Computed values

| compound | space group | case | theory | shortest Ge-Ge distance (among the unstrained crystal's neighbours, at the highest stress) [Å] | longest Ge-Ge distance (among the unstrained crystal's neighbours, at the highest stress) [Å] |
|---|---|---|---|---|---|
| cubic Ge | Fd-3m | constant hydrostatic P = −2 GPa, (111)[11-2] shear, other σ_ij relaxed, stress and strain referenced to the state under P alone | r2SCAN | 2.47 | 2.56 |